Crystal & Symmetry & Case & Method & Remark & Result \\
\hline
InGaS$_2$ & P$\bar{3}$m1, no. 164 & -0.75% biaxial strain in the (0001) plane & HSE06@PBE & - & calculated electronic band gap 1.96 eV \\
SiGeO$_4$ & Cmmm, no. 65 & on the lattice of TiGeO4 & HSE06 hybrid DFT & - & calculated minimum vertical band gap 2.894 eV \\
Cd$_4$Te$_3$Se & R3m, no. 160 & - & DFT (PBE) & doubtful: it includes the strain energy of another functional's geometry & formation energy from the elements -0.29 eV per atom \\
RuCoIr$_2$Si$_8$ & P4mm, no. 99 & - & MACE-MPA-0 (machine-learned potential) & - & lowest optical-branch frequency at the BZ center (negative for an imaginary mode) 71.93 cm-1 \\